Calculated properties

- SnS (P213): G0W0@r2SCAN (with r2SCAN's spin-orbit coupling added) calculated min. direct gap (G0W0, incl. SOC) 2.31 eV, calculated minimum direct gap minus fundamental gap from G0W0 with spin-orbit coupling 0.04 eV
- rhombohedral O6PbRe2 (R-3m): r2SCAN+rVV10, from the Fermi surface directionally averaged Drude plasma energy 2.93 eV